* Hg4 Se5 Te1 Zn2 (#156): SOGGA volume per atom 27.3 Å3/atom
* Ca1 O1 S1 Zn1 (#156): MACE-MPA-0 (machine-learned potential) volume per atom 17.7 Å3/atom
* Cl4 In1 K2 Rb1 (#10), -0.75% biaxial strain in the (001) plane: LDA volume per atom 29.6 Å3/atom
* B1 Hf1 Rh2 Ru1 (#123): PBEsol volume per atom 13.5 Å3/atom